Calculated properties

With r²SCAN ΔSCF, we obtain for gallium incorporated on the germanium sublattice paired with antimony incorporated on the germanium sublattice in rutile germanium dioxide in P42/mnm (charge 0, atom: Sb with 6 O at 1.93 to 1.97 Å, part of the defect) (remark: such values missed their lab check, which had only other elements) a Sb 3d core-level shift with respect to Sb_Ge in the +1 charge state of -0.47 eV, an initial-state term of ΔE_B(Sb 3d) (reference: Sb on the Ge site, defect charge +1) of -0.48 eV and a final-state contribution to the Sb 3d core-level shift relative to Sb on the Ge site in charge state +1 of 0.01 eV.
Calculations on phosphorus incorporated on the germanium sublattice paired with antimony incorporated on the silicon sublattice in zinc-blende SiGe in F-43m (an ordered alloy, charge 0, atom: Sb with 3 Ge at 2.61 to 2.62 Å and 1 P at 3.24 Å, part of the defect) with PBEsol ΔSCF on r²SCAN geometries (remark: such values missed their lab check, which had only other elements; one k-point can split like atoms by about 0.3 eV) yield a Sb 3d core-level shift with respect to Sb_Si in the +1 charge state of -0.93 eV.